Calculated properties

Compound	Case	Method	Effective coordination number of niobium	Average bond length of Nb [Å]	Effective coordination number of hafnium	Average bond length of Hf [Å]	Effective coordination number of magnesium	Average bond length of Mg [Å]
non-polar orthorhombic (Pbcn) HfO2 with Mg on 3.12% of the cation sites and Nb on 6.25% of the cation sites	stress-free, one quasi-random Hf29Nb2MgO64 cell	r2SCAN+rVV10	5.6	1.982	5.8	2.078	5.9	2.101